DFT results

Rh2ZnGe (rhodium zinc germanide) [P4/mmm, tetragonal] was studied in PBEsol (remark: without LO-TO splitting), where its top optical phonon equals 235 cm-1.

MgRh4Ge6 (magnesium rhodium germanide) [I-42m, tetragonal] was studied in PET-OMAD-S (machine-learned potential) (remark: without LO-TO splitting), where its top optical phonon equals 301 cm-1.